{"formula": "OsSeS(100)", "sg": "P213", "xc": "DFT (r2SCAN)", "valence band maximum below the vacuum level [eV]": 5.03}
{"formula": "GaTeO4H", "sg": "P21/m", "xc": "vdW-DF-cx", "net spin moment [μ_B/atom]": 0.00}
{"formula": "Cs2W3O8F4", "sg": "C2", "xc": "DFT (r2SCAN)", "density ρ [g/cm3]": 5.55, "energy above the lowest-energy combination of other phases [meV per atom]": 18, "E_coh [eV atom⁻¹]": 5.64}
{"formula": "MoSiN3H", "sg": "R3m", "xc": "r2SCAN+D4", "bulk modulus B0 [GPa]": 125}